Formula & Symmetry & System & Method & Remark & ΔHf [eV/atom] \\
\hline
rhombohedral K₄Ta₃NbS₁₂ & R3m & - & AM05 & doubtful: it includes the strain energy of another functional's geometry & -1.04 \\
monoclinic Cd₃SeTe₂ & Cm & - & LAK & doubtful: it includes the strain energy of another functional's geometry & -0.66 \\
orthorhombic antimony selenide (Sb₂Se₃) & Pnma & 2D slab, thickness 1 layer & LDA & - & -0.12 \\
triclinic Na₃Y₃Se₂S₄ & P1̄ & - & r²SCAN & - & -2.11 \\
K5AuP2 & P63/mmc & - & revPBE & - & -0.37 \\
MnP-type nickel germanide & - & - & WC & - & -0.30 \\
orthorhombic Ni₂PClBr₂ & Pmm2 & 2D slab, thickness 1 layer & PBE+D3(BJ) & - & -0.31 \\
Al₅GaSe₄S₂ & - & 2D slab & PBE & - & -0.74 \\